| Formula | Symmetry | Method | Remark | Formation energy [eV/atom] | lab value |
|---|---|---|---|---|---|
| GeS | P63mc | LDA | - | -0.18 | GeS (orthorhombic, Pnma): formation enthalpy -69 kJ/mol |
| ordered Na₀.₅Li₀.₅BaPdH₃ | P-3m1 | r2SCAN | - | -0.51 | - |
| YCoSi | Pnma | PBE | - | -0.73 | - |
| Fe₃CoPt₄Ag₄ | Pmm2 | r2SCAN | doubtful: it includes the strain energy of another functional's geometry | 0.02 | - |
| WC-type CrC | P-6m2 | PBE | - | -0.08 | - |
| LiSbSe₂ | R-3m | WC | - | -0.70 | - |
| LaGdCr2O6 | P4/mmm | PBE+U | - | -3.04 | - |
| wurtzite AlN | P63mc | r2SCAN+rVV10 | - | -1.68 | formation enthalpy -318.4 kJ/mol (wurtzite, 300 K) |